Calculated properties

Ta4NbC5 [R-3m] by optB88-vdW -> mean density of states in a window of roughly ±0.2 eV centred on E_F 0.343 states/eV per atom
HfNiSi2 [P4/mmm] by PBE -> mean density of states in a window of roughly ±0.2 eV centred on E_F 0.460 states/eV per atom, Fermi-surface average of v_F 5.068 10⁵ m/s
rock-salt TiC by PBEsol -> mean density of states in a window of roughly ±0.2 eV centred on E_F 0.149 states/eV per atom, Fermi-surface average of v_F 5.603 10⁵ m/s
WTeO₆ [P4/mmm, #123] by PBE (remark: doubtful) -> mean density of states in a window of roughly ±0.2 eV centred on E_F 0.122 states/eV per atom
hexagonal MnTe by LDA (remark: doubtful) -> mean density of states in a window of roughly ±0.2 eV centred on E_F 0.282 states/eV per atom
NaCl-type ScS, (001) biaxial strain, ε = -1% by WC -> mean density of states in a window of roughly ±0.2 eV centred on E_F 0.495 states/eV per atom, Fermi-surface average of v_F 7.632 10⁵ m/s, energy difference ΔE with respect to the unstrained lattice 3.313 meV/atom, average in-plane stress (σ_xx + σ_yy)/2 (tensile > 0) -3.120 GPa
Al₂Se₂Te, 2D form by LDA -> mean density of states in a window of roughly ±0.2 eV centred on E_F 0.214 states/eV per atom
InF [Pm3̄m, #221] by PBEsol -> mean density of states in a window of roughly ±0.2 eV centred on E_F 0.047 states/eV per atom
LaAl₂Ge₂ [P3̄m1, #164] by revTPSS -> mean density of states in a window of roughly ±0.2 eV centred on E_F 0.363 states/eV per atom
BaPdNiAs₂ [I4̄m2, #119] by rSCAN -> mean density of states in a window of roughly ±0.2 eV centred on E_F 0.653 states/eV per atom
Pd₄GeSi₃ [Pm, #6], (001) biaxial strain, ε = +2.4% by WC -> mean density of states in a window of roughly ±0.2 eV centred on E_F 0.233 states/eV per atom
InSn₄ [Ccce, #68] by vdW-DF-C09 -> mean density of states in a window of roughly ±0.2 eV centred on E_F 0.528 states/eV per atom